Within rev-vdW-DF2, cyclo[CH(SiI2)CHCHCHCH] adsorbed on Si-terminated C49-TiSi2(021) (axes a < c < b) (remark: some starts fell apart, so it may be short-lived) is found to have a net Bader charge on the adsorbate of -2.61 e, a work function change on adsorption (one adsorbate per 1.36 nm²) of -0.19 eV and a highest harmonic wavenumber of the adsorbate of 2960 cm-1.
Within rev-vdW-DF2, CCC adsorbed on Ir(211) is found to have a net Bader charge on the adsorbate of -0.81 e, a work function change on adsorption (one adsorbate per 1.09 nm²) of 0.04 eV and a highest harmonic wavenumber of the adsorbate of 1396 cm-1.
Within rev-vdW-DF2, N2 adsorbed on Ru(0001) precovered with 11.8 O per nm² (1.02 nm² cell) is found to have a net Bader charge on the adsorbate of -0.10 e, a work function change on adsorption of -0.14 eV and a highest harmonic wavenumber of the adsorbate of 2205 cm-1.
Within r2SCAN+rVV10, adsorbed N2 on a fluorinated monoclinic ZrO2 (-111) surface carrying 18.0 F atoms per nm² (undissociated, 0.75 molecules/nm²) (remark: the surface is metastable, as it has a lower form) is found to have a net Bader charge on the adsorbate of 0.02 e and a vacuum level shift on adsorption of -0.15 eV.